SnO2 (P42/mnm) with a substitutional niobium concentration of 1.7×10²¹ cm⁻³ (6.25% of the tin positions), periodic array of neutral dopants, at the undoped r2SCAN lattice, no spin-orbit coupling by TASK on r²SCAN geometries (remark: not checked against measurements; dopant states pin the Fermi level, so the carrier count is an estimate) -> Nb-projected weight of the conduction-band edge 6.2 %, conduction band edge spin splitting (minority minus majority) 0.056 eV
Nb-substituted ZnO (P63mc, Zn-site dopant fraction 6.25%, dopant concentration 2.6×10²¹ cm⁻³), periodic array of neutral dopants, at the undoped r2SCAN lattice, no spin-orbit coupling by DFT (r2SCAN) (remark: not checked against measurements) -> Nb-projected weight of the conduction-band edge 2.2 %, conduction band edge spin splitting (minority minus majority) 0.069 eV
R3m-phase InGaZnO4 doped on the In site at Nb/(Nb + In) = 11.1 at.% (1.4×10²¹ Nb atoms/cm³), crystal with Ga and Zn in separate layers, periodic array of neutral dopants, at the undoped r2SCAN lattice, site symmetry m, no spin-orbit coupling by HSE06 on r²SCAN geometries (remark: not checked against measurements; another form is close in energy, and other methods may prefer it) -> Nb-projected weight of the conduction-band edge 6.6 %, conduction band edge spin splitting (minority minus majority) -0.055 eV
β-Ga2O3 (C2/m) with Nb on 2.5% of the Ga sites (9.5×10²⁰ cm⁻³), periodic array of neutral dopants, site beside 6 O, at the undoped r2SCAN lattice, site symmetry m, no spin-orbit coupling by DFT (r2SCAN) (remark: not checked against measurements; dopant states pin the Fermi level, so the carrier count is an estimate) -> Nb-projected weight of the conduction-band edge 6.1 %, conduction band edge spin splitting (minority minus majority) -0.015 eV
P42/mnm phase of SnO2 in which niobium substitutes for 3.12% of the tin atoms (8.6×10²⁰ dopants per cm³), periodic array of neutral dopants, at the undoped r2SCAN lattice, no spin-orbit coupling by LAK on r²SCAN geometries (remark: not checked against measurements; dopant states pin the Fermi level, so the carrier count is an estimate) -> Nb-projected weight of the conduction-band edge 0.8 %, conduction band edge spin splitting (minority minus majority) 0.010 eV
SnO2 (P42/mnm) with a substitutional niobium concentration of 1.1×10²¹ cm⁻³ (4.17% of the tin positions), periodic array of neutral dopants, at the undoped r2SCAN lattice, no spin-orbit coupling by LAK on r²SCAN geometries (remark: not checked against measurements; dopant states pin the Fermi level, so the carrier count is an estimate) -> Nb-projected weight of the conduction-band edge 2.0 %, conduction band edge spin splitting (minority minus majority) 0.018 eV
ZnO (P63mc) with Nb on 2.78% of the Zn sites (1.2×10²¹ cm⁻³), periodic array of neutral dopants, at the undoped r2SCAN lattice, site symmetry m, no spin-orbit coupling by DFT (r2SCAN) (remark: not checked against measurements; another form is close in energy, and other methods may prefer it; dopant states pin the Fermi level, so the carrier count is an estimate) -> Nb-projected weight of the conduction-band edge 1.1 %, conduction band edge spin splitting (minority minus majority) 0.028 eV
InGaZnO4 (R3m) with Nb on 25% of the Ga sites (3.1×10²¹ cm⁻³), crystal with Ga and Zn in separate layers, periodic array of neutral dopants, at the undoped r2SCAN lattice, site symmetry m, no spin-orbit coupling by HSE06 on r²SCAN geometries (remark: not checked against measurements; another form is close in energy, and other methods may prefer it) -> Nb-projected weight of the conduction-band edge 2.9 %, conduction band edge spin splitting (minority minus majority) 0.169 eV
InGaZnO4:Nb (R3m) at a doping concentration of 7.7×10²⁰ cm⁻³ (6.25% of Zn replaced), crystal with Ga and Zn in separate layers, periodic array of neutral dopants, at the undoped r2SCAN lattice, no spin-orbit coupling by LAK on r²SCAN geometries (remark: not checked against measurements; dopant states pin the Fermi level, so the carrier count is an estimate) -> Nb-projected weight of the conduction-band edge 0.4 %, conduction band edge spin splitting (minority minus majority) 0.012 eV